DFT results

According to TASK, an O vacancy near the interface of amorphous Al2O3 on bixbyite In2O3(001) (1.9 Å into the amorphous Al2O3 from interface 1) (remark: one site in one model; shallow levels aren't counted; includes a wider rearrangement of the stack; a lower structure may be missing) has a stable defect charge q over the entire band gap of bixbyite-type In2O3 of 2 e.